Calculated properties

- CaRuSn (P4/nmm): PBEsol+SOC density of states within about 0.2 eV of the Fermi level 0.399 states/eV per atom
- YRh$_{3}$P (I4mm): r2SCAN density of states within about 0.2 eV of the Fermi level 0.480 states/eV per atom, shear modulus (Hill average) 58.07 GPa, Young's modulus (Hill average) 157.4 GPa, elastic constant C11 239.0 GPa, elastic constant C12 140.2 GPa, elastic constant C13 155.4 GPa
- cubic ReO3 (Pm-3m), at 6 GPa: WC density of states within about 0.2 eV of the Fermi level 0.205 states/eV per atom, mean Fermi velocity 9.172 10⁵ m/s
- tetragonal YMn2Ga2C (P4/mmm, tetragonal), uniaxial [100] strain of -1%: HISS density of states within about 0.2 eV of the Fermi level 0.295 states/eV per atom, spin polarisation near the Fermi level -9.68 %, largest spin moment on one atom 3.511 μB, energy relative to the unstrained cell 0.987 meV/atom, uniaxial stress, positive in tension -1.992 GPa
- hexagonal Co$_{3}$N, -2.25% biaxial strain in the (11-20) plane, other dimensions held: PBEsol density of states within about 0.2 eV of the Fermi level 1.198 states/eV per atom, spin polarisation near the Fermi level -34.22 %, largest spin moment on one atom 0.735 μB, energy relative to the unstrained cell 17.89 meV/atom, mean in-plane stress, positive in tension -14.65 GPa
- CaAlSb (I4/mmm), on the lattice of CaMgSb: PBEsol density of states within about 0.2 eV of the Fermi level 0.528 states/eV per atom
- Cr2MoVN4 (P3m1), +2.4% biaxial strain in the (0001) plane, other dimensions held: LDA density of states within about 0.2 eV of the Fermi level 0.601 states/eV per atom
- Ta$_{4}$Pt (R-3m): MS1 density of states within about 0.2 eV of the Fermi level 0.956 states/eV per atom
- Hf$_{3}$Si$_{2}$ (P4/mbm), +1% biaxial strain in the (001) plane, other dimensions held: vdW-DF-cx density of states within about 0.2 eV of the Fermi level 0.721 states/eV per atom, energy relative to the unstrained cell 3.906 meV/atom, mean in-plane stress, positive in tension 3.514 GPa
- CaCu$_{2}$Si$_{2}$N (I4/mmm): r2SCAN density of states within about 0.2 eV of the Fermi level 0.257 states/eV per atom
- FeB (P-6m2), +2.25% biaxial strain in the (11-20) plane: PBEsol density of states within about 0.2 eV of the Fermi level 0.498 states/eV per atom, mean Fermi velocity 3.282 10⁵ m/s, energy relative to the unstrained cell 15.23 meV/atom, mean in-plane stress, positive in tension 13.31 GPa
- Fe$_{2}$SiGe (P4/mmm): PBEsol density of states within about 0.2 eV of the Fermi level 0.309 states/eV per atom, mean Fermi velocity 2.430 10⁵ m/s, shear modulus (Hill average) 88.40 GPa, Young's modulus (Hill average) 235.5 GPa, elastic constant C11 345.5 GPa, elastic constant C12 215.9 GPa
- Sc3Te2Se (P-3m1): LDA (VWN) density of states within about 0.2 eV of the Fermi level 0.771 states/eV per atom
- Sr$_{2}$Au (Pnnm): HSE06 density of states within about 0.2 eV of the Fermi level 0.550 states/eV per atom, shear modulus (Hill average) 10.56 GPa, Young's modulus (Hill average) 27.12 GPa, Poisson's ratio (Hill average) 0.283, longitudinal speed of sound in a polycrystal 2.689 km/s, transverse speed of sound in a polycrystal 1.478 km/s
- CaZnIn$_{5}$ (P4/mmm): PBEsol density of states within about 0.2 eV of the Fermi level 0.402 states/eV per atom, shear modulus (Hill average) 14.86 GPa, Young's modulus (Hill average) 40.19 GPa, elastic constant C11 63.04 GPa, elastic constant C12 32.83 GPa, elastic constant C13 36.72 GPa
- BaMgPtGe2 (I-4m2): r2SCAN+SOC density of states within about 0.2 eV of the Fermi level 0.393 states/eV per atom
- SrO$_{4}$ (P2/m): PBEsol density of states within about 0.2 eV of the Fermi level 1.216 states/eV per atom
- MoN (P6$_{3}$/mmc): HSE06 density of states within about 0.2 eV of the Fermi level 0.277 states/eV per atom
- Y$_{3}$InO (Pm-3m): r2SCAN density of states within about 0.2 eV of the Fermi level 0.588 states/eV per atom, Drude plasma energy (mean over directions) 3.844 eV, resistivity times mean free path, ρλ (mean over directions) 15.57 10⁻¹⁶ Ω m²
- Ta3S2 (I4/mmm): rVV10 density of states within about 0.2 eV of the Fermi level 0.462 states/eV per atom, shear modulus (Hill average) 53.38 GPa, Young's modulus (Hill average) 130.8 GPa, elastic constant C11 300.6 GPa, elastic constant C12 99.18 GPa, elastic constant C13 20.88 GPa
- V$_{3}$Cu$_{2}$ (I4/mmm): PBEsol density of states within about 0.2 eV of the Fermi level 0.733 states/eV per atom
- Mo$_{2}$RuRh$_{3}$Si$_{2}$ (I4mm), -2.4% uniaxial strain along [110]: HSE06 density of states within about 0.2 eV of the Fermi level 0.292 states/eV per atom
- BaLa$_{3}$Pd (Pm-3m), on the lattice of BaSr3Pd: SCAN+rVV10 density of states within about 0.2 eV of the Fermi level 2.214 states/eV per atom
- PdSn (P6$_{3}$/mmc): LAK density of states within about 0.2 eV of the Fermi level 0.525 states/eV per atom, mean Fermi velocity 7.718 10⁵ m/s